First-principles data

We ran r²SCAN on Mo4N2H in P-3m1 (spin-orbit: if heavy) and found that its Allen-Dynes logarithmic average frequency ω_ln (r2SCAN, any SOC correction included) is 25.2 meV, its clean-limit London penetration depth is 61 nm, its r2SCAN superconducting coherence length in the clean limit, including any spin-orbit correction is 1073 nm and its λ × mean-squared phonon energy from r2SCAN (SOC correction included, if any) is 455 meV². When MgIn2Se4 in R-3m is calculated with HSE06+D3, the magnetic moment per atom is 0.00 Bohr magnetons per atom. When SnIrTh (20-21) in P-62m, no. 189 is calculated with LDA, the specific surface energy is 1.47 J/m^2. When Ga4SbSi3P3N12 in P-43n, no. 218 is calculated with fully quasi-harmonic phonons in HSE06 (with r²SCAN's k-mesh correction), the directionally averaged coefficient of linear thermal expansion at 300 K from HSE06 within the full quasiharmonic approximation is 2.0 ppm/°C. When InGa3 in Pm-3m is calculated with r²SCAN+rVV10, the atomic volume is 19.8 Å^3/atom. When BiMg2KSe in P21/m, no. 11 is calculated with HSE06 with spin-orbit coupling, the DOS effective mass of electrons in the n region is 0.23 m_e and the calculated difference between the lowest direct and fundamental band gaps (E_dir − E_g) is 0.02 eV. When GaAlO3 in R-3 is calculated with r²SCAN, the formation energy from the elements is -2.68 eV/atom. We ran r²SCAN, static, by perturbation theory on TaNbO2I4 in P1 and found that its static powder d_eff is 14.43 pm/V and its largest zero-frequency second-harmonic coefficient d for co-polarized fields is 24.41 pm/V. When Cu2MgTiO4 in C2/m is calculated with r²SCAN+U, of the electrons alone, at long wavelengths, the birefringence is 0.178 and the index of refraction (n) is 2.395. We ran r²SCAN on Cu2TlSbS4 in C2221, no. 20 and found that its κ-weighted median phonon MFP (r2SCAN, BTE, 300 K) is 2.9 nm, its Tr(κ_L)/3 of the isotopically pure material at 300 K (BTE, r2SCAN functional) is 0.71 W/(m·K) and its τ_4ph⁻¹/τ_tot⁻¹ for heat-carrying modes (r2SCAN-BTE, T = 300 K) is 27.4 %. When MoNbO4 in P-421m, no. 113 (gap: HSE06, wavelength: 633, thickness: 200) is calculated with an independent-particle absorption spectrum (r²SCAN+U, shifted to HSE06's gap), the calculated optical absorption edge minus bandgap is 0.04 eV, the 633 nm refractive index is 2.81 and the optical birefringence at 633 nm is 0.524. We ran r²SCAN on Nb2Tl2O7 in Ima2, no. 46 and found that its magnetic moment per atom is 0.00 Bohr magnetons per atom. When CuTcSc2 in Fm-3m, no. 225 is calculated with r²SCAN, harmonic, the min. optical phonon freq. at Γ (DFT-r2SCAN, neg. if imag.) is 145 cm-1, the highest optical phonon frequency at the Gamma point calculated with r2SCAN without LO/TO splitting is 261 cm-1, the min. cell-doubling phonon freq. (r2SCAN, imaginary as negative) is 105 cm-1, the largest imaginary phonon frequency (r2SCAN, given as negative, 0 if none) is 0 cm-1, the highest phonon frequency calculated with r2SCAN is 285 cm-1 and the avg. phonon freq. (DFT, r2SCAN) is 171 cm-1. We ran r²SCAN on Cu2GeSb in P-6m2, no. 187 and found that its magnetic moment per atom is 0.00 Bohr magnetons per atom. When SnCdS in Pmn21, no. 31 is calculated with HSE06, the calculated electronic band gap is 0.00 eV. We ran r²SCAN, for the best-conducting or the mean polarisation on Cu5LiCs2Se6 in Pmn21, no. 31 and found that its lowest plasmon energy (best-conducting or mean polarization) is 1.98 eV. Experiment gives KIO3 (P1) a formation enthalpy of -501.4 kJ/mol (298 K). We ran r²SCAN on rhombohedral KIO3 and found that its formation energy from the elements is -0.99 eV/atom. When NbHf5Ba5KO18 in Pmmm, no. 47 is calculated with r²SCAN, the ε(0) is 48.9. When GaSbS4 in I-4, no. 82 is calculated with HSE06, the calculated electronic band gap is 2.79 eV. We ran r²SCAN with the gap of HSE06, with independent particles on ScHf2Pt3SnGeBi in Imm2, no. 44 and found that its 365 nm k value of the film is 2.81 and its n (film, λ = 365 nm) is 3.68. We ran r²SCAN+rVV10 on IrTmTe in F-43m, no. 216 and found that its formation energy from the elements is -1.04 eV/atom. We ran r²SCAN+rVV10 on Sn19Zn4Ba4 in I-43m, no. 217 and found that its K_0 is 47 GPa. We ran r²SCAN on Co2TlTe2 in Cmmm, no. 65 and found that its atomic volume is 24.6 Å^3/atom. When SnZrO4 in Cmmm, no. 65 is calculated with HSEsol, the calculated smallest direct gap is 4.00 eV, the D_calc is 6.22 g/cm^3 and the energy above the convex hull of competing phases is 48 meV per atom.